Computed values

According to HSE06+D3, WNCl3 (P-1) has a theoretical VBM–CBM gap of 2.97 eV.
At the optB86b-vdW level, BiSe2 (C2/m) shows a ΔHf of -0.30 eV/atom.
According to r2SCAN+U+rVV10, the (10-10) surface of MoCl3 (P63/mcm) has an ionisation energy of 7.56 eV.
At the DFT-r2SCAN level, Mg5VO6 (C2/m) (temperature: 300) (remark: without scattering by spins) shows a r2SCAN Boltzmann-transport lattice thermal conductivity κl along the best-conducting direction at room temperature of 35.11 W/m-K, an average LTC at room temperature excluding isotope scattering, from r2SCAN Boltzmann transport calculations of 31.71 W/m-K, a lattice thermal conductivity κa at room temperature from r2SCAN BTE calculations of 27.72 W/m-K, a phonon thermal conductivity along b at room temperature from r²SCAN Boltzmann transport calculations of 35.11 W/m-K and a c-axis lattice thermal conductivity at room temperature from the Boltzmann transport equation with r2SCAN of 26.79 W/m-K.
According to DFT-r2SCAN, K2SrP4O12 (I-4) has a magnetic moment per atom of 0.00 μB/atom.
At the DFT-r2SCAN level, Co6Si2B (P-62m) shows a theoretical density of 7.73 g/cm^3, a signed distance to the hull of all other phases (positive above) of 44 meV per atom, a cohesive energy Ec of 5.11 eV/atom and a density of states at the Fermi energy of 0.49 per eV per atom.
According to r2SCAN+U, Fe2(C2O4)(HPO4)2·4H2O (P21/c) has a maximum local magnetic moment of 4.01 μB, a saturation magnetization of 0.00 T and an energy by which FM order is favored over the best competing order of -17 meV per magnetic atom.
At the DFT-r2SCAN level, Ag2TiO3 (C2/c) shows a theoretical density of 6.48 g/cm^3, a signed distance to the hull of all other phases (positive above) of 9 meV per atom and a cohesive energy Ec of 4.89 eV/atom.
According to DFT-r2SCAN, TbNbRu2 (Fm-3m) has a TDDFT absorption depth at 30.4 nm of 10.1 nm, a TDDFT absorption depth at 58.4 nm of 11.0 nm, a TDDFT reflectance at 30.4 nm of 2.97 % and a TDDFT reflectance at 58.4 nm of 9.5 %.
According to G0W0 with spin-orbit coupling, Sc2S3-type Lu2Se3 has a theoretical VBM–CBM gap of 2.51 eV.
At the DFT-r2SCAN level, the (001) face of NaLa5Mg4W4O24 (Cm) shows an E_surf of 0.90 J m⁻².
According to r2SCAN, from the optical spectrum, Cu6AlGe (Pmm2) has a plasma frequency of the conduction electrons of 7.31 eV.
According to r2SCAN+U with the gap of HSE06, with independent particles, BiV5O10 (P1) has an optical constant k of the film at 193 nm of 1.32 and a Re(ñ) of the film at 193 nm of 2.21.
At the optB88-vdW level, α-SnS (Pnma) shows a ΔHf of -0.56 eV/atom. In experiments on SnS (Pnma), the formation enthalpy is -100 kJ/mol (298 K).
According to DFT-PBEsol, HfTaPd6 (P4/mmm) has a G-modulus of 93 GPa and a modulus of elasticity of 244 GPa.
According to optB88-vdW, ScInTe3 (R3m) has a volume of 33.5 Å³/atom.
At the DFT-HSE06 level, Ca2V3O8 (C2/m) (remark: without scattering by spins, k-mesh untested) shows a lattice thermal conductivity κa at room temperature (Boltzmann transport, HSE06 hybrid functional) of 4.96 W/m-K, a lattice thermal conductivity along the b axis at room temperature from the Boltzmann transport equation with HSE06 of 4.73 W/m-K, a c-axis lattice thermal conductivity at room temperature from the Boltzmann transport equation with HSE06 of 5.70 W/m-K, an average isotopically pure lattice thermal conductivity at room temperature (BTE, HSE06) of 5.14 W/m-K and a lattice contribution to the thermal conductivity at room temperature, maximum over all directions (Boltzmann transport, HSE06) of 5.72 W/m-K.
According to DFT-r2SCAN, Rb2PbO3 (Cmc21) has a bulk modulus B0 of 44 GPa.
At the r2SCANh level, Tb3AuO6 (P-1) shows a volume of 13.6 Å³/atom.
At the phonons alone in r2SCAN, at 300 K level, Ba4Ga3Si (Pmm2) shows an electron MFP at room temperature (r²SCAN, incl. SOC correction if any) of 1.3 nm and a resistivity due to phonon scattering at room temperature, calculated with the r2SCAN functional and any correction for spin-orbit interaction of 266.67 uOhm cm.
At the AMSET without the carriers' screening of phonons (r2SCAN's bands fitted to HSE06's, with spin-orbit coupling) level, AgIn3P2Te2 (P-4m2) shows a Fröhlich scattering fraction for holes in the impurity-free crystal at room temperature of 95 %, a best-to-worst-axis S²σ ratio at room temperature from AMSET, at the hole concentration that maximises the best-axis S²σ of 23.0, a doping-optimised p-type AMSET power factor along the most favourable axis at room temperature of 9.1 μW/(cm K²), an AMSET electrical conductivity at room temperature for a hole concentration of 10¹⁹ cm⁻³ of 148 S/cm and a hole mobility at p = 10¹⁹ cm⁻³ and 300 K (AMSET) of 92 cm²/Vs.
At the r2SCAN+rVV10 level, the (201) surface of RbC3O3 (C2/m) shows an ionisation energy of 5.00 eV.
At the DFT-r2SCAN level, the (061) face of YCuSi2 (Cmcm) shows a workfunction of 4.09 eV.
According to DFT-r2SCAN, Zn2Sn2SbP3 (P2221) has an ε∞ of 12.84, a frequency of the lowest Γ-point optical mode of 56 1/cm, a wavenumber of the highest vibrational mode at the Brillouin zone center with TO–LO splitting of 330 1/cm, a lowest IR-active phonon frequency of 290 1/cm and a static birefringence of 0.0372.
At the DFT-HSE06 level, Na3MoO3F3 (R3) shows a theoretical Eg^dir of 5.75 eV and a theoretical band gap with SOC of 5.57 eV.
At the Boltzmann equation in r2SCAN+U level, BaCu2O3 (Cmmm) shows a relative contribution of phonon coherences to the lattice thermal conductivity at room temperature (BTE, r2SCAN+U) of 3.56 % and a mean relative phonon linewidth at room temperature (r2SCAN+U) of 2.5 %.
According to DFT-r2SCAN, Hf2PdSb3 (P-4m2) has a volume of 22.1 Å³/atom.
At the DFT-r2SCAN level, Cu2CdSiSe2S2 (C2) shows a volume of 20.7 Å³/atom.
At the r2SCAN+rVV10 level, MoTeSe (Cm) shows a bulk modulus B0 of 43 GPa.
At the derived from Berry phases for the Born charges (r2SCAN+U) level, K2MnV2O7 (P-421m) shows a largest principal value of Z*(V) of 3.97 e.
At the DFT-HSE06 level, AgHg2GaSe4 (I-42m) shows a theoretical VBM–CBM gap of 0.55 eV.
At the DFT-r2SCAN level, In2O(PO4) (P-1) shows a lattice thermal conductivity κa at room temperature from r2SCAN BTE calculations of 3.72 W/m-K, a phonon thermal conductivity along b at room temperature from r²SCAN Boltzmann transport calculations of 4.50 W/m-K, a c-axis lattice thermal conductivity at room temperature from the Boltzmann transport equation with r2SCAN of 3.16 W/m-K, a r2SCAN BTE mean free path Λ50 at 50% thermal conductivity accumulation at room temperature of 34.4 nm, an average LTC at room temperature excluding isotope scattering, from r2SCAN Boltzmann transport calculations of 3.80 W/m-K and a proportion of heat-carrying phonon scattering due to four-phonon interactions in an r2SCAN BTE calculation at room temperature of 8.6 %.